Computed values

Task: estimate the HSE06 result for cubic HfNi3 (Pm-3m).
Answer: B0 193 GPa